Computed values

| formula | space group | case | theory | remark | result |
|---|---|---|---|---|---|
| HfFePd6 intermetallic | P4/mmm, No. 123 | - | PBEsol | not the ground state | spin polarisation near the Fermi level -33.72 %; largest spin moment on one atom 3.399 μB |
| rubidium thallium ruthenium fluoride (RbTlRuF6) | F-43m, No. 216 | using the KTlRuF6 cell parameters | SOGGA11 | - | spin polarisation near the Fermi level -100 %; largest spin moment on one atom 1.494 μB |
| HfCoPdIn intermetallic | P-43m, No. 215 | - | LDA | - | spin polarisation near the Fermi level -9.88 %; magnetocrystalline anisotropy (positive for an easy axis) 0.000 meV/atom; magnetocrystalline anisotropy per volume (positive for an easy axis) 0.000 MJ/m³; orbital moment of the most magnetic element 0.054 μB |
| CoAu5 intermetallic | Cmmm, No. 65 | - | PBEsol | not the ground state | spin polarisation near the Fermi level -67.17 %; largest spin moment on one atom 1.743 μB; magnetocrystalline anisotropy (positive for an easy axis) -0.057 meV/atom; magnetocrystalline anisotropy per volume (positive for an easy axis) -0.571 MJ/m³; orbital moment of the most magnetic element 0.085 μB |
| CoAuIn intermetallic | Imma, No. 74 | - | r²SCAN | - | spin polarisation near the Fermi level -37.52 %; largest spin moment on one atom 1.500 μB |
| TaMoCo4 intermetallic | P-3m1, No. 164 | - | r²SCAN | - | spin polarisation near the Fermi level -24.79 %; shear modulus (Hill average) 78.58 GPa; elastic constant C11 341.0 GPa; elastic constant C12 174.9 GPa; elastic constant C13 143.6 GPa; elastic constant C33 308.9 GPa |
| potassium nickel oxide (K3NiO2) | P42/mnm, No. 136 | -3% equibiaxial strain in (110) | MGGAC | - | spin polarisation near the Fermi level -99.96 %; largest spin moment on one atom 0.879 μB |
| Pt10CoNi | P2/m | - | r²SCAN | not the ground state | spin polarisation near the Fermi level -20.15 % |
| FeCl2F6 | R-3, No. 148 | - | LDA | - | spin polarisation near the Fermi level 92.00 %; largest spin moment on one atom 2.152 μB |
| Ta3VS6Se2 | P3m1 | - | r²SCAN | doubtful: a missing or small moment may come from starting with too little spin, or none | spin polarisation near the Fermi level 5.59 % |
| CaNiO2 | P4/mmm | at 12 GPa | PBEsol | doubtful | spin polarisation near the Fermi level -43.72 % |
| strontium manganese nitride (Sr3MnN3) | P63/m, No. 176 | -0.5% equibiaxial strain in (0001) | PBEsol | doubtful | spin polarisation near the Fermi level 53.93 % |
| hafnium vanadium telluride (Hf3VTe8) | R-3m, No. 166 | - | MN15-L | - | spin polarisation near the Fermi level 53.90 % |
| Rb2KRuF6 | Fm-3m | - | PBEsol | - | spin polarisation near the Fermi level -99.98 %; largest spin moment on one atom 0.814 μB |
| Sc3RhCo2 intermetallic | I4/mmm, No. 139 | ordered I4/mmm structure with 56% unlike-atom pairs | rMS-RPBEl | - | spin polarisation near the Fermi level 24.28 %; largest spin moment on one atom 0.894 μB |
| EuHg intermetallic | Pm-3m, No. 221 | relaxed from Pnma | r²SCAN | - | spin polarisation near the Fermi level 74.82 %; largest spin moment on one atom 6.536 μB; energy relative to the CsCl type structure -1.24 meV/atom |
| barium ruthenium lead sulfide (Ba2RuPbS6) | P4/mmm, No. 123 | 4 GPa | r²SCAN | doubtful | spin polarisation near the Fermi level -54.03 % |
| hafnium chromium molybdenum nitride (Hf2CrMoN2) | Amm2, No. 38 | - | PBEsol | doubtful | spin polarisation near the Fermi level 12.92 % |
| YZr2Co3 intermetallic | P4/mmm, No. 123 | - | PBEsol | - | spin polarisation near the Fermi level -6.53 % |
| CdSrCrSnO6 | F-43m | - | r²SCAN | - | spin polarisation near the Fermi level 99.98 %; largest spin moment on one atom 2.071 μB |
| Rh2CoAl3 intermetallic | P4/mmm, No. 123 | - | WC | doubtful: the smearing may have much effect on the result | spin polarisation near the Fermi level 9.06 %; largest spin moment on one atom 0.188 μB |
| barium iron tin oxide (BaFe2SnO6) | P4/mmm, No. 123 | - | r²SCAN | - | spin polarisation near the Fermi level 36.02 %; largest spin moment on one atom 3.411 μB |
| MnCo3Ga2 intermetallic | P-3m1, No. 164 | under uniaxial strain of +1.2% in the [1-100] direction | r²SCAN | doubtful | spin polarisation near the Fermi level 17.99 % |
| GaMo4Te4Se4 | F-43m, No. 216 | +1.5% equibiaxial strain in (001) | PBEsol | doubtful: the smearing may have much effect on the result | spin polarisation near the Fermi level -6.75 %; largest spin moment on one atom 0.168 μB |